Calculations on MgZn5SSe5 (space group No. 6) with DD-r2SCANH yield a calculated smallest direct gap of 3.130 eV.

Calculations on Mg2GaSi (space group No. 38) with DFT (PBEsol) yield a density of states within about 0.2 eV of the Fermi level of 0.232 states/eV per atom, a mean Fermi velocity of 8.064 10⁵ m/s, a shear modulus (Hill average) of 28.95 GPa, a Young's modulus (Hill average) of 74.82 GPa, a Drude plasma energy (mean over directions) of 4.906 eV and a resistivity times mean free path, ρλ (mean over directions) of 18.77 10⁻¹⁶ Ω m².